DFT results

Q: What does MACE-MPA-0 (machine-learned potential) give for Al<sub>2</sub>LaSiZn [I4mm]?
A: The frequency of the lowest Γ-point optical mode (negative values denote imaginary frequencies) is 99.44 1/cm.